At the PBE+D3(BJ) level, a sheet of InGaTe2 (two layers, turned 180°, Te over Te) (remark: doubtful) shows an IP of 5.07 eV.